With r2SCAN meta-GGA, we obtain for SrTiO3 (R-3) (+3% biaxial strain in the (10-10) plane, other dimensions held) a static dielectric constant κ of 20. Experimentally, unstrained SrTiO3 (Pm-3m) has a static permittivity of 310 (300 K, at 10-1000 GHz).
With DFT (PBEsol), we obtain for BeZn3Te4 (P-43m) (+1.5% biaxial strain in the (001) plane) a static dielectric constant κ of 11.
Calculations on K2AcLaTe4 (P2/m) with r2SCAN meta-GGA yield a static dielectric constant κ of 12.
With r2SCAN meta-GGA, we obtain for CsK4H5 (C2/m) a static dielectric constant κ of 8.
With DFT (PBEsol), we obtain for In2GaAlO6 (P-6m2) a static dielectric constant κ of 11.
Calculations on MgSrAsO4F (C2/c, no. 15) with DFT (PBEsol) yield a static dielectric constant κ of 10.
Calculations on VCsOBrCl3 (P1, no. 1) with DFT (PBEsol) (remark: doubtful) yield a static dielectric constant κ of 8.
Calculations on ZnS (I4/m, no. 87) with DFT (PBEsol) yield a static dielectric constant κ of 8. Measurements on ZnS (phase not stated) find a static permittivity of 8.7.
Calculations on ordered Hf0.75Ti0.25RhAs (P-43m, no. 215) with SOGGA11 (remark: doubtful) yield a static dielectric constant κ of 24.
Calculations on Ca6SSe5 (C2/m, no. 12) with r2SCAN meta-GGA yield a static dielectric constant κ of 11.
Calculations on BeTe (P4_2/mnm, no. 136) (-2% uniaxial strain along [110]) with r²SCAN+D4 yield a static dielectric constant κ of 8.
With DFT (PBEsol), we obtain for CsKIn2O2 (Cm) a static dielectric constant κ of 12.
Calculations on HfSrN2 (P4/nmm, no. 129) with DFT (PBEsol) yield a static dielectric constant κ of 27.
With r²SCAN+D3(BJ)-ATM, we obtain for BeCdO2 (I-42d) (at 6 GPa) a static dielectric constant κ of 11.
With DFT (PBEsol), we obtain for CaSrRbO6I (R3, no. 146) a static dielectric constant κ of 9.
With DFT (PBEsol), we obtain for Zr2HfSiO8 (P-42m, no. 111) a static dielectric constant κ of 20.
Calculations on HfSn2GeN4 (Cm, no. 8) (+3% uniaxial strain along [010]) with DFT (PBEsol) yield a static dielectric constant κ of 23.
With DFT (PBEsol), we obtain for hexagonal LiO (P6_3/mmc, no. 194) (+3% shear strain between [0001] and [11-20]) a static dielectric constant κ of 9.
With DFT-LDA, we obtain for wurtzite BP (P63mc) a static dielectric constant κ of 9. Experiment gives BP (phase not stated) a static permittivity of 11 (zero frequency).
With r2SCAN meta-GGA, we obtain for ordered Cs1.5Rb0.5CuP (Pm, no. 6) (-3.6% biaxial strain in the (100) plane, other dimensions held) (remark: doubtful) a static dielectric constant κ of 11.
Calculations on Li2CdSiSe2STe (Cm) (+2.4% biaxial strain in the (001) plane) with DFT (PBEsol) yield a static dielectric constant κ of 10.
Calculations on YGa2AlN4 (Pmm2) with r2SCAN meta-GGA yield a static dielectric constant κ of 11.
With DFT (PBEsol), we obtain for Al7PSb6 (I-4m2, no. 119) (remark: doubtful) a static dielectric constant κ of 13.
Calculations on TiSnO4 (I41md) with r²SCAN+D3(BJ)-ATM yield a static dielectric constant κ of 82.
With DFT (PBEsol), we obtain for ordered Mg0.2Zn0.8S (I-4, no. 82) a static dielectric constant κ of 9.
Calculations on ordered K0.25Rb0.75TlS (P3m1, no. 156) with r2SCAN meta-GGA yield a static dielectric constant κ of 10.
Calculations on K2NiF4-type Ca2SiO4 (+2% biaxial strain in the (100) plane, other dimensions held) with r2SCAN meta-GGA yield a static dielectric constant κ of 18.
With DFT (PBEsol), we obtain for CuLa2LiO2S2 (P-4m2, no. 115) (+0.8% biaxial strain in the (100) plane) a static dielectric constant κ of 20.
Calculations on HgLi2SiS2Se2 (C2, no. 5) with r2SCAN meta-GGA yield a static dielectric constant κ of 11.
Calculations on BeBa2N2 (I4/mmm, no. 139) with DFT-LDA (remark: doubtful) yield a static dielectric constant κ of 39.
Calculations on Al4GeSb2Te (I-42m) with DFT (PBEsol) (remark: doubtful) yield a static dielectric constant κ of 14.
Calculations on Rb2CaCd2Te4 (C2/m) (on the lattice of Cs2CaCd2Te4) with r2SCAN meta-GGA yield a static dielectric constant κ of 12.